According to r²SCAN, Zn2HfTiN4 [P2/m] has a highest zone-centre vibration of the computed cell of 692.0 cm⁻¹.
According to rVV10, GeCl$_{2}$ (germanium dichloride) [Pnma, no. 62] (remark: doubtful: it relaxed to a cell whose proportions differ from the given one's by over 8%) has a highest zone-centre vibration of the computed cell of 420.4 cm⁻¹.
At the MACE-MPA-0 (machine-learned potential) level, LaNiMnGe$_{2}$ [F222, no. 22] shows a highest zone-centre vibration of the computed cell of 226.4 cm⁻¹.
According to PET-OMat-S (machine-learned potential), ordered Cs$_{2}$CaTe$_{1.5}$S$_{0.5}$ [Cm, no. 8] has a highest zone-centre vibration of the computed cell of 266.6 cm⁻¹ and an energy of mixing from Cs2CaTe2 and Cs2CaS2 in the Ibam structure of 3.387 meV/atom.
At the r2SCAN+D3(BJ) level, ordered Sr$_{0.5}$Ca$_{0.5}$Bi$_{2}$O$_{4}$ [Cm, no. 8] shows a highest zone-centre vibration of the computed cell of 683.9 cm⁻¹ and an energy of mixing from SrBi2O4 and CaBi2O4 in the C2/m structure of 3.052 meV/atom.
According to HSE06, KLuS$_{2}$ (potassium lutetium sulfide) [P$\bar{3}$m1, no. 164] has a highest zone-centre vibration of the computed cell of 283.1 cm⁻¹.
According to PBEsol, ordered Hg$_{0.25}$Mg$_{0.75}$S$_{0.5}$Te$_{0.5}$ [Cm, no. 8] has a highest zone-centre vibration of the computed cell of 358.0 cm⁻¹.
At the PET-OMat-S (machine-learned potential) level, NbN (niobium nitride) [P$\bar{6}$2m, no. 189] shows a highest zone-centre vibration of the computed cell of 641.9 cm⁻¹.
At the PBEsol level, MnCr$_{2}$Se$_{4}$ [P$\bar{1}$, no. 2] (biaxial ε$_{∥}$ = -3%, (001) plane) shows a highest zone-centre vibration of the computed cell of 294.0 cm⁻¹, a largest spin moment on one atom of 3.832 μB, an energy relative to the unstrained cell of 11.14 meV/atom and a mean in-plane stress, positive in tension of -3.240 GPa.
At the r²SCAN level, Na2Pt2P2SO7 [Cm] shows a highest zone-centre vibration of the computed cell of 1064 cm⁻¹.
According to r2SCAN+D3(BJ)-ATM, ordered H$_{2}$Mg$_{0.5}$Cd$_{0.5}$O$_{2}$ [P1, no. 1] has a highest zone-centre vibration of the computed cell of 3803 cm⁻¹ and an energy of mixing from H2CdO2 and H2MgO2 in the Cm structure of 9.405 meV/atom.
At the HSE06 level, GeSe$_{2}$ (germanium diselenide) [Pbcn, no. 60] shows a highest zone-centre vibration of the computed cell of 265.9 cm⁻¹.
According to r²SCAN, KAgO$_{2}$ [C2/c, no. 15] has a highest zone-centre vibration of the computed cell of 595.8 cm⁻¹.
According to r²SCAN, ordered Mg$_{0.75}$Cd$_{1.25}$C [P$\bar{4}$3m, no. 215] has a highest zone-centre vibration of the computed cell of 472.4 cm⁻¹.
At the PET-OMat-S (machine-learned potential) level, VNi$_{2}$ [I4/mmm, no. 139] shows a highest zone-centre vibration of the computed cell of 284.6 cm⁻¹.
At the r²SCAN level, Cu$_{3}$AlGa$_{2}$S$_{6}$ [C2/m, no. 12] shows a highest zone-centre vibration of the computed cell of 441.8 cm⁻¹ and an energy of mixing from CuGaS2 and CuAlS2 in the R-3m structure of 1.230 meV/atom.